First-principles data

## AuCs3Se in P63/mmc, lattice fixed to that of Cs3AuS
GGA-PBEsol results
directionally averaged hole effective mass (harmonic mean): 1.928 m_e

## Al2GaInN4 in P3m1, +1% (11-20) biaxial strain
GGA-PBEsol results
directionally averaged hole effective mass (harmonic mean): 0.705 m_e
E(ε) − E(0): 2.464 meV per atom
direction-averaged in-plane stress σip (positive for tension): 3.543 GPa